Calculated properties

* Nb2WRuO8 [Cmm2, No. 35], +2% biaxial strain parallel to (001): PBE first-shell Ru bond distance (max.) 2.089 Å, perpendicular strain ε_⊥ along the (001) normal -1.569 %
* RuCoAl [Cmcm, No. 63], +2% biaxial strain parallel to (001): PBEsol first-shell Ru bond distance (max.) 2.989 Å, perpendicular strain ε_⊥ along the (001) normal -1.272 %
* arsenopyrite-type RuSbS, uniaxial strain ε = +0.75% along [010]: PBEsol first-shell Ru bond distance (max.) 2.775 Å, mean strain normal to the load axis -0.164 %
* RuB2 [Pmmn]: r²SCAN first-shell Ru bond distance (max.) 2.273 Å
* RuNiGe2 [P2_1, No. 4], -2.4% biaxial strain parallel to (010): PBEsol first-shell Ru bond distance (max.) 3.008 Å, perpendicular strain ε_⊥ along the (010) normal 3.239 %
* Sr6Ru2ZnO12 [C2/m], at 6 GPa: PBE first-shell Ru bond distance (max.) 2.046 Å, dilatation ΔV/V -4.543 %
* Mo2Ru5Co [Amm2, No. 38], +1% biaxial strain parallel to (010): PBE first-shell Ru bond distance (max.) 2.806 Å, perpendicular strain ε_⊥ along the (010) normal -0.689 %
* marcasite-type ruthenium diphosphide [Pnnm, No. 58], +1.5% biaxial strain parallel to (100): PBEsol first-shell Ru bond distance (max.) 2.369 Å, perpendicular strain ε_⊥ along the (100) normal -0.966 %
* Ta5NbRu6 [C2/m], at 2 GPa: r²SCAN first-shell Ru bond distance (max.) 3.219 Å, dilatation ΔV/V -0.768 %
* RuCo3Si8 [Cmmm, No. 65], -1.5% biaxial strain parallel to (001): PBEsol first-shell Ru bond distance (max.) 2.406 Å, perpendicular strain ε_⊥ along the (001) normal 1.679 %
* Ru2Cl3Br3 [Amm2, No. 38], +1.6% biaxial strain parallel to (001): rVV10 first-shell Ru bond distance (max.) 2.526 Å, perpendicular strain ε_⊥ along the (001) normal -1.075 %
* marcasite-type ruthenium diantimonide, -1% biaxial strain parallel to (001): r²SCAN first-shell Ru bond distance (max.) 2.649 Å, perpendicular strain ε_⊥ along the (001) normal 0.576 %
* RuNi3Si8 [Cmmm, No. 65], -0.5% biaxial strain parallel to (001): PBEsol first-shell Ru bond distance (max.) 2.390 Å, perpendicular strain ε_⊥ along the (001) normal 0.490 %
* RuCo2PtAl4 [Cmmm], -1.5% biaxial strain in the (001) plane: PBEsol first-shell Ru bond distance (max.) 2.539 Å, perpendicular strain ε_⊥ along the (001) normal 1.641 %
* RuV2WO10 [Pmn21], +2% biaxial strain in the (001) plane: r²SCAN first-shell Ru bond distance (max.) 1.838 Å, perpendicular strain ε_⊥ along the (001) normal -2.516 %
* RuCo4Cu [C2/m, No. 12], uniaxial strain ε = -2.4% along [100]: PBE first-shell Ru bond distance (max.) 2.560 Å, mean strain normal to the load axis 0.556 %